Simulation summary

At the PBEsol level, Cl solute at the Σ9(221)[1-10] STGB in bcc Mo (A = 0.89 nm² per solute) (remark: only its sign in r2SCAN was checked against measurements) shows a Δ(2γ_int) per solute atom in the Rice-Wang model, solute at its most stable site on either fracture surface (negative = embrittling) of -3.89 eV.
At the RPBE level, substitutional Mn on the Ru site at the Σ3 (112)[1-10] symmetric tilt grain boundary of CsCl-type RuAl (A = 0.87 nm² per solute) (remark: not checked against measurements) shows a lowest segregation energy, referenced to a substitutional site in bulk RuAl (negative values favour segregation) of -0.27 eV.
According to ωB97M-V//ωB97X-D3(BJ) (ωB97X-V for some structures), the gas-phase ligand exchange MoOF4 + AlH(CH3)2 → MoH(O)F3 + Al(CH3)2F (remark: not checked against measurements) has an enthalpy of the singlet transition state for step 2 of 2 relative to the separated reactants at 298 K of -96.6 kJ/mol.
According to LAK on r2SCAN geometries, an O atom (bonded to 3 Ga; 2.73 Å from the defect) at interstitial H (charge +1; as a hydroxyl; nearest metals Ga at 2.3 Å, Ga at 2.4 Å, Ga at 2.4 Å, Ga at 2.8 Å and Ga at 3.0 Å) in glassy Ga<sub>2</sub>O<sub>3</sub> (remark: such values missed their lab check; a learned potential made the glass) has a ¹⁷O C_Q of -3.48 MHz.
At the rev-vdW-DF2//r2SCAN+rVV10 level, tricarbonyl(1,3-cyclohexadiene)ruthenium adsorbed on bare C54-TiSi2(001) (1.57 nm² cell) (remark: not checked against measurements; includes a rearrangement of the surface; the adsorbed molecule has a nearly broken bond; the slab has a lower form) shows an E<sub>ads</sub> of the molecule (negative = bound) of -2.98 eV.
According to r2SCAN + Boltzmann transport with electron-phonon scattering, CrB-type tungsten monoboride (cell edges c, a, b in order of increasing length) (remark: this method missed its lab check on Hall coefficients for a constant mean free path) has an ordinary low-field Hall coefficient R<sub>H</sub> for B ∥ a at 295 K (negative for electrons) of -0.762 ×10⁻¹⁰ m³/C, a normal Hall coefficient at 295 K (low field along b, negative for n-type conduction) of -0.789 ×10⁻¹⁰ m³/C, an ordinary weak-field Hall coefficient at 295 K with the field along the c axis (negative for electron-like carriers) of -1.90 ×10⁻¹⁰ m³/C, an ordinary Hall coefficient R<sub>0</sub> in the weak-field limit at 295 K, averaged over directions (negative for electron-like carriers) of -1.15 ×10⁻¹⁰ m³/C and a phonon-limited Hall mobility at 295 K from direction-averaged transport coefficients of 9.0 cm²/(V s).
According to r2SCAN-D4/SMD//B3LYP-D4, the aqueous cleavage of the Si-Cl bond of Si(OSiH3)3-Cl (a cluster model of SiO2 with leftover Cl) by F⁻ (extra explicit waters: 3, etchant: 1 M, mechanism: associative) (remark: this method missed its lab check; rough, as its top isn't a saddle) has an overall free-energy barrier ΔG‡ (25 °C, largest climb from the reactants or any earlier minimum) of 40.6 kJ/mol and a decadic logarithm of the Eyring–Polanyi rate per bond in s⁻¹ at 25 °C with etchant at 1 mol dm⁻³ of 5.7.
According to r2SCAN, the asymmetric 61.9° grain boundary (1 -5 5)/(-7 -1 1) (Σ17) in fcc Ag (remark: not checked against measurements) has a GBE of 0.37 J m⁻².
At the HSE06 level, Mg<sub>Si</sub>–V<sub>N</sub> in β-silicon nitride (N site, CN = 3 (Si), d<sub>avg</sub> = 1.73 Å, M = 0 μB (q = -1), 1 μB (q = -2)) shows a transition level ε(−/2−) measured from the VBM of 4.33 eV and a transition level ε(−/2−) measured down from the CBM of 1.43 eV.
According to transition-state theory on rev-vdW-DF2//r2SCAN+rVV10, the reaction SiMe3(NMe2) → SiC5H15N(H)* (in which the surface's O-H bond parts, with what it took from the surface in brackets; SiMe3(NMe2) = (dimethylamino)trimethylsilane) on disordered RuO<sub>2</sub> adlayer on Ru(0001) with surface OH coverage of 3.8 per nm² (model of native RuOx on Ru) (cell footprint 1.57 nm², gas pressure set to 10 Pa) (remark: this method missed its lab check on sticking probabilities; includes a change of the surface's moments; includes a rearrangement of the surface; its electronic state is in doubt; no saddle was found; one patch of a glass that a learned potential made; the product can fall back, so it assumes a further step that takes 1 s) has a log10 of the net turnover frequency in s⁻¹ at 150 °C, neglecting competing reactions of 0.4, a log10 of the net turnover frequency in s⁻¹ at 250 °C, neglecting competing reactions of -2.3, a log10 of the net turnover frequency in s⁻¹ at 350 °C, neglecting competing reactions of -4.2 and a log10 of the net turnover frequency in s⁻¹ at 450 °C, neglecting competing reactions of -5.5.
At the HSE06 level, O vacancy in the vicinity of the a-InGaZnO<sub>4</sub>/a-Al<sub>2</sub>O<sub>3</sub> interface (a-Al<sub>2</sub>O<sub>3</sub> side, 0.4 Å from interface 2, local coordination 2 Al + 2 In) (remark: one site in one model; shallow levels aren't counted; includes a wider rearrangement of the stack; a lower structure may be missing) shows an equilibrium charge state over the entire bandgap of amorphous InGaZnO<sub>4</sub> of 2 e.
At the ωB97M-V/SMD//B3LYP-D4 level, the third transition state for Si–N bond breaking in aqueous silicon nitride etching by H2O with the aid of NH<sub>3</sub> (cluster model Si(OH)<sub>3</sub>-NH<sub>2</sub>) (3 further explicit waters, etchant at 1 mol/L, associative path; at this point: Si-N breaks) shows a bond order (Wiberg) of the Si–N linkage to the departing fragment of 0.18, a net atomic charge of the silicon centre from intrinsic atomic orbitals of 1.89 e and a leaving N atom charge (IAO) of -0.82 e.